Calculations on Ti$_2$PdAl$_3$ (P6$_3$/mmc, #194) with r²SCAN yield a magnetic moment per atom of 0.43 μB per atom. Calculations on the (51-2) surface of Cu9Au5 (C2/m) with r²SCAN yield a work function φ of 4.92 eV. With HSE06, we obtain for In2GeS (I-42d) a calculated band gap E$_g$ of 0.69 eV. Calculations on CsBiCl4 (C2/c) with r2SCAN+rVV10 yield a shear modulus of 5 GPa and a modulus of elasticity of 13 GPa. Calculations on the (2 0 1) surface plane of Nb$_6$GaSn (Pm$\bar{3}$, #200) with r²SCAN yield a surface energy of 2.00 J/m2. Calculations on AlB$_2$ (aluminum diboride) (P6/mmm, #191) with r²SCAN yield a calculated band gap E$_g$ of 0.00 eV. With r²SCAN, we obtain for the (041) surface of Hf2Cu2Ga3 (Cmcm) a work function φ of 3.88 eV. Calculations on the (20-21) surface of IrAl3 (P63/mmc) with r²SCAN yield a surface energy of 1.42 J/m2. Calculations on CaGd4O7 (P-1) with HSE06 yield a calculated min. direct gap of 5.33 eV. With r²SCAN, we obtain for ZnTeO$_4$ (Cmmm, #65) a magnetic moment per atom of 0.00 μB per atom. Calculations on La$_7$Ag$_8$ZrO$_{16}$ (Cm, #8) with r²SCAN yield a compression modulus of 76 GPa. Calculations on the (0 0 1) surface plane of CaRh$_2$B$_2$ (Fddd, #70) with RPBE yield a RPBE-calculated oxygen adsorption energy ΔE_O* of -0.94 eV.